Computed values

Calculations on CaLa2Sc in P4/mmm with DFT (r2SCAN) yield a partial DOS of Ca 3d states at E_F per eV and Ca atom of 0.59, a partial DOS of La 5d states at E_F per eV and La atom of 1.19, a partial DOS of La 4f states at E_F per eV and La atom of 0.11 and a partial DOS of Sc 3d states at E_F per eV and Sc atom of 0.96.